DFT results

crystal & case & theory & remark & change in vacuum level on surface modification, aligned to the potential in the slab interior [eV] \\
\hline
rutile SnO2(110) with 4.7 H/nm² adsorbed on the clean surface & A = 1.29 nm² per surface cell & HSE06//r²SCAN+rVV10 & a rebuilt layer, which a real surface needn't reach; electrons probably enter the slab's conduction band, so it's sensitive to the cell and method; its electronic state is in doubt; sensitive to the slab's thickness & -2.05 \\
SrTiO3(001) (tetragonal, SrO-terminated), starting from the bare surface, with 0.8 O per square nanometre exchanged for 2 Br apiece & A = 1.21 nm² per surface cell & HSE06//r²SCAN+rVV10 & - & 1.92 \\
Ge(100)-(2×1), with one H on each dimer atom, after replacing 6.3 H per nm² by Br & 1.28 nm² cell & r²SCAN+rVV10 & this method missed its lab check on level shifts & 1.25 \\
Si(111)–OH (one OH per topmost Si) after Cl substitution at 2.6 sites per nm² & A = 1.15 nm² per surface cell & HSE06//r²SCAN+rVV10 & r2SCAN+rVV10 missed its lab check on level shifts & 0.67 \\
initially clean amorphous Al2O3 after adsorption of 5.4 HCl/nm² & A = 1.11 nm² per surface cell & RPBE//r²SCAN+rVV10 & a rebuilt layer, which a real surface needn't reach; one patch of a glass that a learned potential made & 0.81 \\
GaN(10-10), with one F on each top Ga and one H on each top N, after adsorbing 4.1 HF per nm² & 0.99 nm² cell & HSE06//r²SCAN+rVV10 & a rebuilt layer, which a real surface needn't reach & 0.14 \\
a-Si3N4 with F and NH (rearranged) plus 0.9 adsorbed HF per nm² & A = 1.16 nm² per surface cell & RPBE//r²SCAN+rVV10 & a rebuilt layer, which a real surface needn't reach; one patch of a glass that a learned potential made & -0.13 \\